Computed values

The reaction CoCp2 → C10H9Co* + H* (by C-H scission; CoCp2 = bis(cyclopentadienyl)cobalt) at a full inhibitor layer of bis(dimethylamino)dimethylsilane (bound by SiMe2(NMe2)2 → SiC6H17N2* + ½ H2; 1.9 per nm²), less one molecule per cell, on bare ruthenium(0001) (1.57 nm² cell) was studied in rev-vdW-DF2//r2SCAN+rVV10 (remark: not checked against measurements), where its transition-state energy relative to the separated reactants equals -0.94 eV, its surface reaction barrier starting from the adsorbed state equals 0.16 eV, its shift of the transition-state energy by the inhibitor, inhibited less uninhibited surface, each at its best site equals 0.50 eV and its energy of the adsorbed products relative to the separated reactants equals -1.79 eV. Within transition-state theory on optB88-vdW//r2SCAN+rVV10, the reaction OctPO3H2 → C8H18O3P* + H* (by O-H scission; OctPO3H2 = octylphosphonic acid) on a-HfO2 with an OH site density of 6.7 sites/nm² (2.39 nm² cell, gas at 10 Pa) (remark: r2SCAN+rVV10 missed its lab check on sticking probabilities; a lower path may exist; one patch of a glass that a learned potential made; the product can fall back, so it assumes a further step that takes 1 s; with estimated vibrations) is found to have a lg(r_net / s⁻¹) per site, competing pathways excluded, T = 150 °C of 4.1, a lg(r_net / s⁻¹) per site, competing pathways excluded, T = 250 °C of 3.6, a lg(r_net / s⁻¹) per site, competing pathways excluded, T = 350 °C of 2.9 and a lg(r_net / s⁻¹) per site, competing pathways excluded, T = 450 °C of 0.7. The reaction O-[C3H9Si]* + HfCl4 → O-HfCl3* + [C3H9Si]Cl at a full inhibitor layer of (dimethylamino)trimethylsilane (bound by SiMe3(NMe2) → SiC3H9* + C2H6N*; 0.7 per nm²) on dried a-SiO2 substrate with strained Si exposed at the surface and free OH at 1.4 groups/nm² (1.45 nm² cell, gas at 10 Pa) was studied in transition-state theory on rev-vdW-DF2//r2SCAN+rVV10 (remark: not checked against measurements; one patch of a glass that a learned potential made; the slab has a lower form; with estimated vibrations), where its lg(r_net / s⁻¹) per site, competing pathways excluded, T = 150 °C equals -17.9, its lg(r_net / s⁻¹) per site, competing pathways excluded, T = 250 °C equals -14.7 and its lg(r_net / s⁻¹) per site, competing pathways excluded, T = 350 °C equals -12.5. The reaction Mo(cht)(CO)3 → Mo(cht)(CO)2* + CO* (and then CO leaves to the gas; Mo(cht)(CO)3 = tricarbonyl(cycloheptatriene)molybdenum) at a full inhibitor layer of ethanol (bound by EtOH → C2H5O* + ½ H2; 6.7 per nm²), less one molecule per cell, on clean TiN(100) surface (1.78 nm² cell, gas at 10 Pa) was studied in transition-state theory on rev-vdW-DF2//r2SCAN+rVV10 (remark: not checked against measurements; from a constrained structure, not a true saddle; with estimated vibrations), where its lg(r_net / s⁻¹) per site, competing pathways excluded, T = 150 °C equals -20.3, its lg(r_net / s⁻¹) per site, competing pathways excluded, T = 250 °C equals -17.0 and its lg(r_net / s⁻¹) per site, competing pathways excluded, T = 350 °C equals -14.8.